DFT results

AuNi3Fe2 (space group P4/mmm), at the lattice parameters of Fe2Ni3Cu / PBEsol+SOC / average DOS within approximately ±0.2 eV of the Fermi level: 0.707 states/eV per atom / largest atomic spin magnetic moment: 2.445 μB / largest orbital moment magnitude on any atom: 0.048 μB
Al3CoTi2 (space group P4/mmm) / DFT-PBEsol / average DOS within approximately ±0.2 eV of the Fermi level: 0.778 states/eV per atom / Hill shear modulus: 85.17 GPa / isotropic Young's modulus in the Voigt–Reuss–Hill (VRH) scheme: 211.4 GPa / second-order elastic constant C11: 237.5 GPa / second-order elastic constant C12: 73.43 GPa / second-order elastic constant C13: 104.9 GPa